PBE0-D3(BJ) on r2SCAN+rVV10 geometries predicts that the reaction Mg-O + HF → Mg-F + H-O of one molecule with one Mg-O bond in MgAl2O4 in the amorphous state (lowest-lying among such bonds considered) (remark: the same calculation in r2SCAN+rVV10 missed its lab check on reaction energies; a learned potential made the glass; the search is unsure in glasses with a metal; the attacked bond doesn't fully break; includes a lasting rearrangement of the glass) has a ΔE_r with respect to the isolated gas molecule and the empty glass host (exothermic if < 0) of -1.73 eV.
RPBE//rev-vdW-DF2 gives the reaction NH2* → NH* + H* on Rh(100) (remark: not checked against measurements) a reaction energy relative to isolated adsorbed species, without coadsorbate interactions of -0.01 eV.
RPBE//rev-vdW-DF2 predicts that the reaction CH3CH2OH* → CH3CHOH* + H* on Mo(110) precovered with 1.7 PhEt per nm² (1.75 nm² cell, PhEt: ethylbenzene) (remark: not checked against measurements; the search may have missed a lower arrangement of the layer) has a reaction energy relative to isolated adsorbed species, without coadsorbate interactions of 0.08 eV.
r2SCAN+rVV10//rev-vdW-DF2 predicts that the reaction SiI3N(CH3)2* → N(CH3)2* + SiI3* on Si/Ti-terminated Ti5Si3(0001) (remark: not checked against measurements; run without spin, with rev-vdW-DF2's change with spin added; the program warned about an electronic state) has a reaction energy relative to isolated adsorbed species, without coadsorbate interactions of -2.79 eV.
rev-vdW-DF2//r2SCAN+rVV10 gives the etch step (*Si)2(*SiH)Si• + HF(g) → (*Si)2(*SiH)SiF + H(g) (the dangling bond taking F from HF) on Si(100)-(2×1), with one H on each dimer atom (1.18 nm² cell) (remark: not checked against measurements) a reaction energy from separated reactants to separated products of 0.30 eV.
rev-vdW-DF2 gives the reaction CH3CCH2* → CH2CCH2* + H* on Al-terminated NiAl(100) (remark: not checked against measurements) a reaction energy relative to isolated adsorbed species, without coadsorbate interactions of -0.41 eV.
RPBE//rev-vdW-DF2 gives the reaction SiH3CH3* → CH3* + SiH3* on Si-terminated NiSi2(111) precovered with 5.2 CH2CHCH2 per nm² (1.15 nm² cell) (remark: not checked against measurements; the surface itself rearranges; the layer has a lower arrangement that the search missed; the search may have missed a lower arrangement of the layer) a reaction energy relative to isolated adsorbed species, without coadsorbate interactions of 0.95 eV.
RPBE//rev-vdW-DF2 gives CH3C(CH)OH* → CH3C(CH)O* + H* on Ir(100) (remark: not checked against measurements) a reaction energy relative to isolated adsorbed species, without coadsorbate interactions of -0.62 eV.
RPBE//rev-vdW-DF2 gives splitting of chemisorbed Al(C2H5)F2 into adsorbed Al(C2H5)F and a fluorine adatom on Al-terminated Ni2Al3(10-11) (remark: this method puts whole depositions too far uphill) a reaction energy relative to isolated adsorbed species, without coadsorbate interactions of 0.34 eV.
rev-vdW-DF2 gives the reaction Ni(iPr-amd)* → Ni* + iPr-amd* on Ni/Si-terminated NiSi(010) (axes b < a < c) (iPr-amd: N,N'-diisopropylacetamidinate) (remark: this method puts whole depositions too far uphill) a reaction energy relative to isolated adsorbed species, without coadsorbate interactions of -0.06 eV.
r2SCAN+rVV10 predicts that the etch step (*Si)GeF3 + HF(g) → *SiH + GeF4(g) (HF breaking the last Ge-Si back bond; once the site has reacted with 2 HF) on hydrogen-passivated Si0.5Ge0.5(100)-2×1 surface with a single H bonded to every dimer atom (at the germanium atom originally bound to fluorine at 1.73, 1.75 and 1.75 Å and to silicon at 2.39 Å, with the 2.39 Å bond being cleaved, 1.22 nm² slab model) (remark: not checked against measurements; may include the relief of strain in an etched pit; one random arrangement of the alloy) has a reaction energy from separated reactants to separated products of 0.25 eV, an energy of the adsorbed products relative to the separated reactants of -0.11 eV and a desorption energy E_des of the volatile product of 0.36 eV.
r2SCAN+rVV10//rev-vdW-DF2 gives the reaction Ta((CH3)3CN)(N(CH3)2)* → Ta(N(CH3)2)* + (CH3)3CN* on Al-terminated Al3Ta(110) precovered with 17.2 Al per nm² (slab cell with a surface area of 1.4 nm²) (remark: this method puts whole depositions too far uphill; the surface itself rearranges; an adsorbed state may be short-lived) a reaction energy relative to isolated adsorbed species, without coadsorbate interactions of -0.10 eV.
rev-vdW-DF2 gives AlHI2* → AlI2* + H* on η2-CuAl(001) (Al/Cu-terminated, axis convention b < c < a) (remark: this method puts whole depositions too far uphill) a reaction energy relative to isolated adsorbed species, without coadsorbate interactions of 0.12 eV.
rev-vdW-DF2 predicts that the reaction SiO* → O* + Si* on Si-terminated tetragonal MoSi2(112) precovered with 14.5 O per nm² (slab cell with a surface area of 1.24 nm²) (remark: not checked against measurements; the surface itself rearranges; the layer rearranges into a higher form than its reference, and a lower one may exist; the layer has a lower arrangement that the search missed; may include a further rebuilding of the surface) has a reaction energy relative to isolated adsorbed species, without coadsorbate interactions of 0.05 eV.
r2SCAN+rVV10//rev-vdW-DF2 predicts that the reaction Cu(hfac)(vtms)* + H* → Cu(vtms)* + Hhfac* on Cu(111) (Hhfac: hexafluoroacetylacetone (enol), hfac: hexafluoroacetylacetonate, vtms: vinyltrimethylsilane, SiC5H12) (remark: this method puts whole depositions too far uphill) has a reaction energy relative to isolated adsorbed species, without coadsorbate interactions of 0.72 eV.
HSE06-D3(BJ)//r2SCAN+rVV10 gives the ligand transfer F* + TiCl4 → Cl* + TiFCl3, which hands Cl to a top Sn atom (originally bonded to 6 F; already with 2 Cl in place of as many F) on (001)-oriented SnF4 surface (1.65 nm² slab cell) (remark: not checked against measurements; a state may be metastable) a ΔE (separated reactants → separated products, most stable surface structure found) of -0.06 eV.